Task: estimate the rev-vdW-DF2 result for TiMoSe4 (space group P-6m2).
Answer: density 6.023 g/cm³, mean distance to the nearest neighbour 2.553 Å, lattice constant a 3.383 Å, lattice constant c 12.79 Å and mean distance from Se to its 3 nearest neighbours 2.553 Å

Q: What does PBEsol give for Mg2ZnCdTe4 (space group P-4m2) (SL with (m, n) = (1, 1))?
A: The density is 4.750 g/cm³, the mean distance to the nearest neighbour is 2.737 Å, the lattice constant a is 4.487 Å, the lattice constant c is 12.79 Å, the mean distance from Cd to its 4 nearest neighbours is 2.802 Å and the mean distance from Zn to its 4 nearest neighbours is 2.667 Å.

Q: What does r2SCAN give for Mg2CdZnSe4 (space group C2/m)?
A: The density is 5.433 g/cm³, the mean distance to the nearest neighbour is 2.718 Å, the lattice constant a is 12.86 Å, the lattice constant b is 3.884 Å, the lattice constant c is 6.744 Å and the β of the conventional cell is 100.2 °.

Task: estimate the PBE result for BaNi2AsP (space group Cmme) (SL with (m, n) = (2, 2)).
Answer: density 6.107 g/cm³, mean distance to the nearest neighbour 2.500 Å, lattice constant a 5.734 Å, lattice constant b 11.91 Å, lattice constant c 11.48 Å and mean distance from P to its 4 nearest neighbours 2.246 Å

Task: estimate the r2SCAN result for Nb2CN (space group P-6m2) (SL with (m, n) = (3, 3)).
Answer: density 7.853 g/cm³, mean distance to the nearest neighbour 2.226 Å, lattice constant a 3.004 Å, lattice constant c 17.19 Å, mean distance from N to its 6 nearest neighbours 2.252 Å and mean distance from C to its 6 nearest neighbours 2.248 Å

Q: What does rVV10 give for Ge4S2TeSe (space group Pm) (SL with (m, n) = (3, 3))?
A: The density is 4.652 g/cm³, the mean distance to the nearest neighbour is 2.532 Å, the lattice constant a is 4.579 Å, the lattice constant b is 3.918 Å, the lattice constant c is 33.51 Å and the β of the conventional cell is 90.11 °.

Task: estimate the PBEsol result for PdNiTe2Se2 (space group P2/m) (SL with (m, n) = (1, 1)).
Answer: density 7.669 g/cm³, mean distance to the nearest neighbour 2.468 Å, lattice constant a 4.979 Å, lattice constant b 3.790 Å, lattice constant c 6.642 Å and β of the conventional cell 92.66 °

Q: What does PBE give for AlInPAs (space group R3m)?
A: The density is 4.127 g/cm³, the mean distance to the nearest neighbour is 2.453 Å, the lattice constant a is 4.134 Å, the lattice constant c is 20.20 Å and the mean distance from In to its 4 nearest neighbours is 2.583 Å.

Task: estimate the rVV10 result for Au2Bi2PNCl2 (space group R3m) (SL with (m, n) = (1, 1)).
Answer: density 7.733 g/cm³, mean distance to the nearest neighbour 2.509 Å, lattice constant a 4.003 Å, lattice constant c 43.07 Å, mean distance from P to its 4 nearest neighbours 2.570 Å and mean distance from N to its 4 nearest neighbours 2.278 Å

Q: What does PBEsol give for ScGaInN3 (space group Pc) (SL with (m, n) = (2, 2))?
A: The density is 5.511 g/cm³, the mean distance to the nearest neighbour is 2.014 Å, the lattice constant a is 8.222 Å, the lattice constant b is 6.818 Å, the lattice constant c is 5.837 Å and the β of the conventional cell is 90.33 °.

Task: estimate the LDA result for Ta6SnSb (space group Pm-3) (SL with (m, n) = (1, 1)).
Answer: density 15.47 g/cm³, mean distance to the nearest neighbour 2.678 Å, lattice constant a 5.221 Å, mean distance from Sn to its 12 nearest neighbours 2.921 Å and mean distance from Sb to its 12 nearest neighbours 2.916 Å

Task: estimate the PBEsol result for HfCd2 (space group Fd-3m).
Answer: density 11.06 g/cm³, mean distance to the nearest neighbour 2.936 Å, lattice constant a 7.853 Å and mean distance from Cd to its 6 nearest neighbours 2.776 Å

Q: What does PBEsol give for MgZnO2 (space group P-4m2) (1 + 1 superlattice)?
A: The density is 4.263 g/cm³, the mean distance to the nearest neighbour is 1.973 Å, the lattice constant a is 3.251 Å, the lattice constant c is 4.486 Å, the mean distance from Zn to its 4 nearest neighbours is 1.979 Å and the mean distance from Mg to its 4 nearest neighbours is 1.970 Å.

Task: estimate the PBEsol result for Li2InAs (space group P4/mmm).
Answer: density 4.872 g/cm³, mean distance to the nearest neighbour 2.763 Å, lattice constant a 3.181 Å, lattice constant c 6.860 Å and mean distance from As to its 8 nearest neighbours 2.691 Å

Task: estimate the r2SCAN result for chalcopyrite MgGeAs2.
Answer: density 4.158 g/cm³, mean distance to the nearest neighbour 2.482 Å, lattice constant a 5.957 Å, lattice constant c 11.11 Å and mean distance from Mg to its 4 nearest neighbours 2.612 Å

Task: estimate the PBEsol result for LaScNb2O8 (space group Cm).
Answer: density 5.193 g/cm³, mean distance to the nearest neighbour 1.964 Å, lattice constant a 14.92 Å, lattice constant b 3.880 Å, lattice constant c 5.514 Å and β of the conventional cell 94.36 °